DFT results

Task: estimate the r²SCAN result for In4Se3 in Pnnm.
Answer: atomic volume 28.6 Å³ per atom